First-principles data

RPBE predicts that PbGeSi14 [P-42m, tetragonal] (+2% biaxial strain in the (100) plane) has a calculated energy band gap of 0.00 eV.
PBE predicts that ordered Hf0.5Ti0.5Se2 [Pc, monoclinic] has a mean atomic volume of 22.0 A^3/atom.
PBEsol predicts that 4H-zinc(II) selenide [P63mc, hexagonal] (+3.6% biaxial strain in the (0001) plane) has an ε_⊥ (normal to the (0001) plane) of -2.163 %.
PBE gives Sc2AlIn3N6 [P1, triclinic] (+1.5% biaxial strain in the (010) plane) a length of lattice vector a of 6.109 Å, a b lattice parameter of 6.000 Å, a unit-cell parameter c of 6.625 Å, a D_calc of 5.106 g cm⁻³, a mean nearest-neighbour (NN) spacing of 2.047 Å and a shortest In–neighbor distance in the first coordination shell of 2.151 Å.
HSE06@PBE gives HfSnO4 [Cmmm, orthorhombic] (+2% biaxial strain in the (001) plane) a calculated direct gap E_g,dir of 3.989 eV.
PBE+D3(BJ) predicts that bismuth telluride chloride [P63mc, hexagonal] (+2% biaxial strain in the (0001) plane) has a strain energy per atom of 3.985 meV/atom and an average of the two in-plane principal stresses (tension taken as positive) of 0.979 GPa.
HSEsol predicts that BaSrZrTiO6 [Pmm2] has a calculated energy band gap of 3.93 eV.
PW91 gives AgNiAsBr [R3m, rhombohedral] (at 4.5 GPa) a calculated energy band gap of 0.00 eV.
Stillinger-Weber (force field) gives Zn3STe2 [Cm, monoclinic] (+3% biaxial strain in the (010) plane) a strain energy per atom of 18.05 meV/atom and an average of the two in-plane principal stresses (tension taken as positive) of 3.613 GPa.
LDA gives ordered Hf0.8Zr0.2Se2 [P-3m1, trigonal] (+2.4% biaxial strain in the (0001) plane) a calculated energy band gap of 0.16 eV.
WC predicts that TiVGe2 [Pmm2, orthorhombic] has a mean atomic volume of 15.0 A^3/atom.
PBE predicts that RuNiCu [Fmm2, orthorhombic] has a calculated energy band gap of 0.00 eV.
PW91 predicts that Nb3Mo3PtAl [R3, rhombohedral] has a mean atomic volume of 16.5 A^3/atom.
rev-vdW-DF2 gives Hf2ZrSe6 [P-3m1] (+1.6% biaxial strain in the (0001) plane) a calculated direct gap E_g,dir of 1.008 eV.
PBEsol predicts that Ca2HgSb [Fm-3m, cubic] (+1% biaxial strain in the (111) plane) (remark: doubtful) has a strain energy per atom of 1.097 meV/atom.
PBEsol predicts that TaV2NbSi4 [Pmmm, orthorhombic] has a length of lattice vector a of 3.380 Å, a b lattice parameter of 4.407 Å, a unit-cell parameter c of 7.564 Å, a D_calc of 7.194 g cm⁻³, a mean nearest-neighbour (NN) spacing of 2.535 Å and a shortest Si–neighbor distance in the first coordination shell of 2.533 Å.